First-principles data

formula  symmetry  method  result
Ag5Ba2Zn5  Amm2  r2SCAN  hyperbolic spectral bandwidth Δ(ħω) 0.00 eV; average interband contribution to Im(ε) in the 800–2500 nm range 50
SrYAgTe2Se  Cmcm  r²SCAN+rVV10 shifted to the HSE06 gap  theoretical offset of the absorption onset above the band gap 0.45 eV; E_onset (direct absorption, α = 10/μm) 2.84 eV; optical absorption coefficient for vertical transitions at a wavelength of 589 nm 1.8 per μm; limiting efficiency of a 0.5-micrometre-thick solar cell based on the direct absorption spectrum 16.3 %